Simulation summary

MnAuSi2 [Pmma] | r2SCAN | magnetic moment: 0.00 μ_B/atom
FeLiN2Sr2 [P42/mmc] | r2SCAN | bulk modulus B0: 65 GPa
NbSn [C2/m], no spin | r2SCAN | calculated energy gap: 0.00 eV
SiTe3 [P21/c] | r²SCAN+rVV10 | average volume per atom: 37.0 Å3/atom
BaW2P2Se2 [Pmm2] | r²SCAN+rVV10 | calculated minimum direct energy gap: 0.97 eV
C3Lu2MnV [Cm], double counting: fixed, bands: r2scan, kelvin: 600 | r²SCAN+DMFT at 600 K with a fixed double counting | magnetic-ion share of the DMFT DOS at the gap edge where that share is smaller (0 if gapless or if a wide band sets the gap): 0.00 %
CuS2Y [P21/c] | r2SCAN | average voltage vs. Li down to 0.05 V: 0.78 V | gravimetric Li capacity (0.05 V lower cut-off): 495 mAh/g | volume expansion on discharge to 0.05 V vs. Li metal: 81 %
Ba3Bi4RhSc [C2/m] | r2SCAN | crystallographic density Dx: 7.50 g/cm3 | ΔE vs. competing phases: 75 meV per atom | cohesive energy: 3.67 eV/atom | total DOS at the Fermi energy: 0.41 per eV per atom